First-principles data

r²SCAN run on ZnAl2O4 spinel (Fd-3m), -0.5% biaxial strain in the (001) plane finished: density = 4.637 g/cm³, mean distance to the nearest neighbour = 1.912 Å, shortest distance from Al to its first shell of neighbours = 1.906 Å, longest distance from Al to its first shell of neighbours = 1.915 Å, strain normal to the (001) plane = 0.540 % [experiment: unstrained ZnAl2O4 (gahnite, spinel, Fd-3m): density = 4.6083 g/cm³ (299 K, X-ray diffraction)]
HSE run on Na3Sr3AsSb2 (P-62m) finished: density = 3.940 g/cm³, mean distance to the nearest neighbour = 3.159 Å, lattice constant a = 8.140 Å, lattice constant c = 4.776 Å, mean distance from the Sr site to its 11 nearest neighbours = 3.593 Å
GGA-PBEsol run on Au3Si (I4/mcm) finished: density = 15.44 g/cm³, mean distance to the nearest neighbour = 2.624 Å, lattice constant a = 5.628 Å, lattice constant c = 8.404 Å, mean distance from the Au site to its first shell of neighbours = 2.916 Å
HSE run on AlInGaBAs4 (Pm) finished: density = 5.026 g/cm³, mean distance to the nearest neighbour = 2.301 Å, lattice constant a = 5.657 Å, lattice constant b = 3.892 Å, lattice constant c = 7.833 Å, β of the conventional cell = 90.05 °
GGA-PBEsol run on MoCu3 intermetallic (Fm-3m) finished: density = 9.579 g/cm³, mean distance to the nearest neighbour = 2.527 Å, lattice constant a = 5.835 Å, mean distance from the Cu site to its 12 nearest neighbours = 2.657 Å
GGA-PBEsol run on Au (I4/mmm) finished: density = 19.06 g/cm³, mean distance to the nearest neighbour = 2.834 Å, lattice constant a = 3.453 Å, lattice constant c = 2.878 Å, mean distance from the Au site to its 12 nearest neighbours = 2.945 Å [experiment: Au (native gold, Fm-3m): density = 19.3 g/cm³]
r²SCAN run on SnMo3Se8 (R-3) finished: density = 6.572 g/cm³, mean distance to the nearest neighbour = 2.584 Å, lattice constant a = 9.094 Å, lattice constant c = 10.99 Å, mean distance from the Sn site to its 6 nearest neighbours = 2.871 Å
r²SCAN run on Pd10CdIn intermetallic (C2/m) finished: density = 11.49 g/cm³, mean distance to the nearest neighbour = 2.774 Å, lattice constant a = 7.813 Å, lattice constant b = 7.977 Å, lattice constant c = 6.297 Å, β of the conventional cell = 108.0 °
r2SCAN+D3(BJ) run on SnSiS2Te2 (P21) finished: density = 4.049 g/cm³, mean distance to the nearest neighbour = 2.315 Å, lattice constant a = 6.938 Å, lattice constant b = 8.004 Å, lattice constant c = 7.427 Å, β of the conventional cell = 112.1 °
r2SCAN+D3(BJ) run on Al2B (P63/mmc) finished: density = 2.344 g/cm³, mean distance to the nearest neighbour = 2.186 Å, lattice constant a = 3.427 Å, lattice constant c = 9.024 Å, mean distance from the B site to its 6 nearest neighbours = 2.186 Å
r²SCAN run on BaZnBiF (P4/nmm) finished: density = 7.116 g/cm³, mean distance to the nearest neighbour = 2.749 Å, lattice constant a = 4.537 Å, mean distance from the Zn site to its 8 nearest neighbours = 3.017 Å
r²SCAN run on TaNbAsSb (Pc) finished: density = 10.07 g/cm³, mean distance to the nearest neighbour = 2.673 Å, lattice constant a = 5.076 Å, lattice constant b = 5.084 Å, lattice constant c = 6.526 Å, β of the conventional cell = 112.9 °